{"formula": "BiIn3O6", "sg": "R3", "case": "under biaxial strain of +2.4% in the (11-20) plane", "xc": "DFT-PBE", "average electron effective mass [mₑ]": 0.99}